Calculated properties

| Compound | Symmetry | Case | Functional | Result |
|---|---|---|---|---|
| AgNi5 | Pmmm | - | BEEF-vdW | volume 12.3 Å^3/atom |
| rock-salt MgSe | Fm-3m | -4.5% uniaxial strain along [111] | DFT (PBEsol) | volume 19.7 Å^3/atom |
| Ga2CS | I-42d | - | DFT (r2SCAN) | directional harmonic mean hole mass ⟨1/m$_h$*⟩⁻¹ 0.342 m₀ |
| Y4Se5S | P-1 | - | DFT (PBEsol) | ε(0) 18.8 |